| formula | symmetry | system | theory | remark | result | observed |
|---|---|---|---|---|---|---|
| Sr2SnO4 | P42/ncm | Bi substituting for Sn, 1 in 4 | PBEsol | - | a-axis lattice constant 5.890 Å; unit-cell parameter c 12.34 Å; average distance from the dopant site to its 6 nearest neighbors 2.183 Å; change in cell volume per atom 3.398 % | - |
| 2H-MoSe2 | P63/mmc | Ge substituting for Mo, 1 in 8 | r²SCAN+D3(BJ) | - | a-axis lattice constant 3.364 Å; unit-cell parameter c 12.86 Å; average distance from the dopant site to its 6 nearest neighbors 2.585 Å; change in cell volume per atom 2.586 % | - |
| rhombohedral Hf2Ti5N7 | R-3m, no. 166 | - | r²SCAN | - | a-axis lattice constant 3.061 Å; unit-cell parameter c 52.32 Å | - |
| rhombohedral Na2SiTeO6 | R3, no. 146 | - | HSE06 | - | a-axis lattice constant 4.972 Å; unit-cell parameter c 15.98 Å | - |
| chalcopyrite CuAlSe2 | - | - | r²SCAN | - | a-axis lattice constant 5.597 Å; unit-cell parameter c 11.04 Å | a = 5.617, c = 10.92 Å (chalcopyrite, 298 K) |
| ilmenite-type ZnGeO3 | R-3, no. 148 | Se replacing Ge, 1 in 8 | r²SCAN | - | a-axis lattice constant 5.010 Å; unit-cell parameter c 13.88 Å; average distance from the dopant site to its 6 nearest neighbors 2.034 Å; change in cell volume per atom 1.958 % | - |
| orthorhombic Co3Ni3In2 | Amm2, no. 38 | - | r²SCAN | - | a-axis lattice constant 4.202 Å; unit cell dimension b 5.318 Å; unit-cell parameter c 9.318 Å | - |
| rhombohedral KPtF6 | R-3m, no. 166 | Sr replacing K, 12.5% Sr | r²SCAN | - | a-axis lattice constant 7.465 Å; unit-cell parameter c 7.254 Å; average distance from the dopant site to its 12 nearest neighbors 2.702 Å; change in cell volume per atom -1.428 % | - |
| orthorhombic La2Rh4GaAs3 | C222, no. 21 | Ni replacing Rh (site 2 of 3), 1 in 12 | r²SCAN | - | a-axis lattice constant 6.106 Å; unit cell dimension b 5.996 Å; unit-cell parameter c 10.07 Å; average distance from the dopant site to its 4 nearest neighbors 2.416 Å; change in cell volume per atom -0.295 % | - |
| tetragonal Sc4Si2N | I4/mmm, no. 139 | - | r²SCAN | - | a-axis lattice constant 4.227 Å; unit-cell parameter c 14.21 Å; density ρ 3.270 g cm⁻³; nearest-neighbor distance averaged over all atoms 2.368 Å; average nearest-neighbor distance around N (CN = 6) 2.191 Å | - |
| Ti5PtZn2 | C2/m | Ga substituting for Zn, 1 in 8 | PBEsol | - | a-axis lattice constant 5.573 Å; unit cell dimension b 5.264 Å; unit-cell parameter c 8.780 Å; average distance from the dopant site to its 12 nearest neighbors 2.761 Å; change in cell volume per atom 0.302 % | - |
| hexagonal YGaO3 | P63cm, no. 185 | Sr replacing Y (site 1 of 2), 1 in 6 | r²SCAN | - | a-axis lattice constant 6.101 Å; unit-cell parameter c 11.73 Å; average distance from the dopant site to its 7 nearest neighbors 2.490 Å; change in cell volume per atom 2.506 % | - |
| Ba3SiO5 | P-43m | Bi substituting for Si, 1 in 4 | r²SCAN | - | a-axis lattice constant 5.573 Å; average distance from the dopant site to its 4 nearest neighbors 2.094 Å; change in cell volume per atom 4.690 % | - |
| cubic LiCu3MnSe4 | P-43m, no. 215 | Fe replacing Mn, 1 in 4 | r²SCAN | - | a-axis lattice constant 5.668 Å; average distance from the dopant site to its 4 nearest neighbors 2.382 Å; change in cell volume per atom -0.355 % | - |
| orthorhombic La2CoAl8 | Cmmm, no. 65 | Ga replacing Al (site 3 of 3), 1 in 24 | PBEsol | - | a-axis lattice constant 6.080 Å; unit cell dimension b 6.092 Å; unit-cell parameter c 11.45 Å; average distance from the dopant site to its 3 nearest neighbors 2.527 Å; change in cell volume per atom -0.051 % | - |
| tetragonal Nb3Au | P4/mmm, no. 123 | Cd replacing Au, 1 in 8 | r²SCAN | - | a-axis lattice constant 3.384 Å; unit-cell parameter c 6.253 Å; average distance from the dopant site to its 14 nearest neighbors 3.073 Å; change in cell volume per atom 0.457 % | - |
| orthorhombic InGa3As3Sb | Amm2, no. 38 | - | r²SCAN | - | a-axis lattice constant 4.166 Å; unit cell dimension b 8.344 Å; unit-cell parameter c 11.79 Å | - |
| monoclinic Sb6S2Te7 | C2/m, no. 12 | I replacing Te (site 2 of 4), 1 in 21 | r²SCAN | - | a-axis lattice constant 21.44 Å; unit cell dimension b 4.289 Å; unit-cell parameter c 14.26 Å; average distance from the dopant site to its 6 nearest neighbors 3.345 Å; change in cell volume per atom 1.520 % | - |
| rhombohedral Ti6GaN | R-3, no. 148 | - | r²SCAN | - | a-axis lattice constant 7.782 Å; unit-cell parameter c 6.947 Å; density ρ 5.072 g cm⁻³; nearest-neighbor distance averaged over all atoms 2.152 Å; shortest interatomic distance d_min 2.058 Å | - |
| trigonal In2Ga2Se3Te | P3m1, no. 156 | - | r²SCAN+D3(BJ) | - | a-axis lattice constant 3.969 Å; unit-cell parameter c 33.35 Å | - |
| Sn2ZnO3 | Pmmn | - | r²SCAN+rVV10 | - | a-axis lattice constant 3.782 Å; unit cell dimension b 11.40 Å; unit-cell parameter c 4.695 Å | - |
| Mn2Pd3 | I4/mmm | Pt substituting for Pd (next to 5 Mn and 9 Pd), 6.67% Pt | r²SCAN | not the ground state; doubtful: the cells may differ in a second way, such as a distortion that only some of them made, so their differences needn't come from the stated change | a-axis lattice constant 3.004 Å; unit-cell parameter c 16.65 Å; average distance from the dopant site to its 14 nearest neighbors 2.895 Å; change in cell volume per atom -0.091 % | - |
| Mg15Bi | P-6m2 | - | r²SCAN | - | a-axis lattice constant 6.393 Å; unit-cell parameter c 10.33 Å | - |
| monoclinic InGa5AsSb5 | P2, no. 3 | - | r²SCAN | - | a-axis lattice constant 6.129 Å; unit cell dimension b 6.130 Å; unit-cell parameter c 9.674 Å | - |